{"formula": "YbSO4", "sg": "Cmcm", "xc": "r²SCAN+rVV10", "D_calc [g/cm^3]": 5.86, "energy relative to competing phases [meV/atom]": 62, "atomization energy per atom [eV per atom]": 5.14}